crystal & space group & case & functional & work function Φ [eV] \\
\hline
PdPb2 & I4/mcm & (101) surface, 9.1 Å film & DFT (r2SCAN) & 3.98 \\